Calculated properties

[vdW-DF-C09] intermetallic PtAu2Al (I-4m2, tetragonal): near-Fermi-level density of states (DOS, window half-width ≈ 0.2 eV) = 0.291 states/eV per atom, mean Fermi speed = 9.152 10⁵ m/s
[r²SCAN] intermetallic RuCo2Ni2 (R-3m, rhombohedral): near-Fermi-level density of states (DOS, window half-width ≈ 0.2 eV) = 1.050 states/eV per atom, spin polarization ratio near the Fermi energy = -35.78 %, largest atomic spin magnetic moment = 1.952 Bohr magnetons
[HSE] titanium indium antimonide (Ti2InSb3) (P-4m2, tetragonal): near-Fermi-level density of states (DOS, window half-width ≈ 0.2 eV) = 0.418 states/eV per atom
[PBEsol+SOC] scandium hafnium zinc nitride (Sc2HfZnN) (P4/mmm, tetragonal), on the lattice of Sc2TiZnN: near-Fermi-level density of states (DOS, window half-width ≈ 0.2 eV) = 0.382 states/eV per atom